bare W(110), surface W atom (bonded to 10 W, and to N of the adsorbate; 0.1 Å above the adsorbate-free surface's top heavy atom) beside intact adsorbed SiMe3(NEt2), coverage 0.88 per nm² by r2SCAN+rVV10 -> length of the shortest tungsten–tungsten bond 2.73 Å, longest W–W bond length 3.21 Å, W–N bond length to the adsorbate 2.58 Å